Simulation summary

At the DFT (r2SCAN) level, Cu2GaSeS2 (Cc) shows a resistivity–mean free path product along the worst axis of 31.2 ×10⁻¹⁶ Ω m².
According to DFT (r2SCAN), MgTi2Pt4Zn (R-3m, no. 166) has a resistivity–mean free path product along the worst axis of 9.59 ×10⁻¹⁶ Ω m².
At the r2SCAN+rVV10 level, Au2InBi2 (P6_3/mmc, no. 194) shows a resistivity–mean free path product along the worst axis of 20.4 ×10⁻¹⁶ Ω m².
At the DFT (r2SCAN) level, Y3Ni2Rh7 (R-3m) shows a resistivity–mean free path product along the worst axis of 15.3 ×10⁻¹⁶ Ω m².
According to DFT (r2SCAN), CeRuSiH (P4/nmm, no. 129) has a resistivity–mean free path product along the worst axis of 51.2 ×10⁻¹⁶ Ω m².
According to DFT (r2SCAN), β-PdZn (P4/mmm, no. 123) has a resistivity–mean free path product along the worst axis of 14.7 ×10⁻¹⁶ Ω m².
According to r2SCAN+U, Sr3Cu2RuO9 (P-3m1, no. 164) has a resistivity–mean free path product along the worst axis of 514 ×10⁻¹⁶ Ω m².
According to DFT (r2SCAN), ZnF3 (R-3c, no. 167) has a resistivity–mean free path product along the worst axis of 47.1 ×10⁻¹⁶ Ω m² and a spin polarisation of the current of -100 %.
According to DFT (r2SCAN), YPtAu (Cmcm, no. 63) has a resistivity–mean free path product along the worst axis of 17.1 ×10⁻¹⁶ Ω m².
At the DFT (r2SCAN) level, W3Ru3Pt2 (Pmmm, no. 47) shows a resistivity–mean free path product along the worst axis of 14.0 ×10⁻¹⁶ Ω m².
At the DFT (r2SCAN) level, Sc8Zn (I4/mmm) shows a resistivity–mean free path product along the worst axis of 33.6 ×10⁻¹⁶ Ω m² and a spin polarisation of the current of -9 %.
At the DFT (r2SCAN) level, Mg5Zn3 (Cmmm, no. 65) shows a resistivity–mean free path product along the worst axis of 10.6 ×10⁻¹⁶ Ω m².
According to DFT (r2SCAN), Mg3Pd4Ga4 (Immm) has a resistivity–mean free path product along the worst axis of 16.7 ×10⁻¹⁶ Ω m².
According to r2SCAN+rVV10, Ni2PtTe6 (C2/m, no. 12) has a resistivity–mean free path product along the worst axis of 20.1 ×10⁻¹⁶ Ω m².
At the DFT (r2SCAN) level, LaSc2P3 (P-3m1, no. 164) shows a resistivity–mean free path product along the worst axis of 72.7 ×10⁻¹⁶ Ω m².
According to r2SCAN+rVV10, Tl3Ce3TiS8 (R-3m, no. 166) has a resistivity–mean free path product along the worst axis of 639 ×10⁻¹⁶ Ω m² and a spin polarisation of the current of 95 %.